Simulation summary

HSE06-D3(BJ)//r²SCAN+rVV10 gives the reaction N-SiH(NMe2)2* + N → N-Si(NMe2)2* + NH (hydrogen abstraction by a radical; following N-H* + SiH(NMe2)3 → N-SiH(NMe2)2* + HNMe2; the grafted Si is bonded to one NH of the surface) on β-Si3N4(0001) with 6.0 NH2 and 6.0 NH per nm² (1.50 nm² cell) a lowest unoccupied level of the slab (after the step, with any gaseous product gone, relative to vacuum) of -1.60 eV.
r²SCAN+rVV10 gives the etch step (*Ge)SiHCl2 + HF(g) → *GeH + SiHCl2F(g) (HF breaking the last Si-Ge back bond) on hydrogen-terminated germanium (111) with one Ge-H bond per top-layer atom (simulation box with 1.25 nm² in-plane area) (remark: its k-points omit Γ, so the gap may be too wide) a lowest unoccupied level of the slab (after the step, with any gaseous product gone, relative to vacuum) of -3.20 eV.
r²SCAN+rVV10 gives the etch step *Ga + *AsH2 + HCl(g) → *Ga-Cl + AsH3(g) (HCl turning AsH2 into AsH3, with its Cl going to Ga; once the site has reacted with 2 HCl) on clean (110) facet of In0.5Ga0.5As (simulation box with 1.46 nm² in-plane area) (remark: its k-points omit Γ, so the gap may be too wide; the alloy is an ordered stand-in) a lowest unoccupied level of the slab (after the step, with any gaseous product gone, relative to vacuum) of -4.34 eV.
HSE06-D3(BJ)//r²SCAN+rVV10 predicts that the reaction F* + H* → HF(g) (recombinative desorption) at neighbouring atoms of two dimers in one row (Si-F and Ge-H) on otherwise clean Si(001)-(2×1) (simulation box cross-sectional area: 2.36 nm2) (remark: its k-points omit Γ, so the gap may be too wide; the reference surface relaxed to a lower form) has a lowest unoccupied level of the slab (after the step, with any gaseous product gone, relative to vacuum) of -4.53 eV.